Computed values

With DFT-r2SCAN, we obtain for an O atom (bonded to 2 Ga and 1 Zn; 3.12 Å from the defect) at an O vacancy (charge 0; the missing O was bonded to 1 In and 2 Ga; nearest metals Ga at 1.6 Å, In at 1.7 Å, Ga at 2.5 Å, Zn at 3.0 Å and Ga at 3.5 Å) in low-density a-InGaZnO4 (ρ = 5.53 g/cm³) (remark: such values missed their lab check; a learned potential made the glass) an electric quadrupole coupling constant C_Q of the O-17 nucleus of 5.00 MHz and an electric-field-gradient (EFG) asymmetry η of 0.78.